Computed values

Crystal & Space group & Case & Method & Remark & Result \\
\hline
orthorhombic ordered NiGe$_{0.5}$Si$_{0.5}$ & Pmn2$_1$ & uniaxially strained by -3.6% along [100] & GGA-PBE & - & density of states N(E) averaged over approximately E$_F$ ± 0.2 eV 0.336 states/eV per atom; strain energy per atom 2.618 meV atom⁻¹; tension-positive uniaxial stress -0.926 GPa \\
cubic Rb$_2$SeBr$_6$ & Fm$\bar{3}$m & - & GGA-PBEsol & - & K$_0$ 14 GPa \\
monoclinic ordered GaP$_{0.5}$As$_{0.5}$ & Cm & +3% uniaxial deformation along [100], cell otherwise fixed & GFN1-xTB (tight binding) & - & strain energy per atom 7.134 meV atom⁻¹; tension-positive uniaxial stress 3.188 GPa \\
tetragonal Na$_2$Zn$_2$CSe & P4mm & uniaxially strained by +1.5% along [110] & GGA-PBEsol & - & mean lateral strain ε$_{lat}$ -0.321 % \\
cubic ordered BaSe$_{0.75}$S$_{0.25}$ & Pm$\bar{3}$m & - & LDA & - & K$_0$ 46 GPa \\
monoclinic HgMnTe$_2$ & Cm & - & GGA-PBEsol & doubtful & calculated band gap 0.36 eV \\
orthorhombic Zn$_3$SO$_2$ & Cmc2$_1$ & biaxial ε$_∥$ = +1%, (001) plane & HSE06@PBE & doubtful: the step to a band edge, which was taken from another method's bands, may not hold here & calculated band gap 2.62 eV \\
cubic AlGe$_2$TaO$_6$ & Fm$\bar{3}$m & at 5 gigapascals & HSE06@PBE & - & calculated band gap 3.17 eV \\